Simulation summary

interstitial O near the interface of orthorhombic HfO2(100) on amorphous SiO2, 6.2 Å into the amorphous SiO2 from interface 2, bonded to 2 Si at charge 0, bonded to 2 Si at charge -2 | r2SCAN (remark: one site in one model; its depth differs with its charge; the same calculation in HSE06 missed its lab check) | transition level above valence band of orthorhombic HfO2 (0/-2) 1.98 eV